Calculated properties

Crystal & Symmetry & Theory & Result \\
\hline
AcCs3Se6U2 & C2/m & r2SCAN+rVV10 & opposite-spin valence band edge below the VBM 2.29 eV; CBM offset between the two spin channels 0.24 eV \\
GaIn5La2 & Amm2 & r2SCAN & nearest-neighbour bond length d(In–Ga) 3.04 Å; NN In–In separation 3.06 Å; nearest-neighbour bond length d(La–In) 3.32 Å; nearest-neighbour bond length d(La–Ga) 3.33 Å \\
C18H15Br2NO2 & Pc & r2SCAN+rVV10 & energy separation between the two highest valence bands 0.00 eV \\
LaP2Pd2Sr & P-3m1 & r2SCAN & P 3p-band center vs. EF (occupied states) -2.89 eV \\
FeH2Li3O10P2V & P1 & r2SCAN+U & antiferromagnetic-to-paramagnetic transition temperature 7.5 K; magnetic transition temperature from mean-field theory (MFT) 18 K; Weiss constant θ 9.3 K; energy width of the spin-wave spectrum 6.5 meV; spin-wave velocity vsw (maximum) 0.59 km/s; minimum spin-wave velocity 0.19 km/s \\
NbS8VW2 & Pmm2 & r2SCAN+rVV10 & abs(m_spin) on Nb (SOC) 0.15 μ_B; abs(m_spin) on V (SOC) 0.63 μ_B \\
AsN2S2Y6 & C2/m & r2SCAN & Y 4d contribution to N(EF) in states per eV per Y atom 0.59; As 4s contribution to N(EF) in states per eV per As atom 0.002; As 4p contribution to N(EF) in states per eV per As atom 0.083; N 2p contribution to N(EF) in states per eV per N atom 0.086; S 3p contribution to N(EF) in states per eV per S atom 0.054 \\
C8H11ClCoN3O5P & C2/m & HSE06 & calculated bandgap energy 3.68 eV \\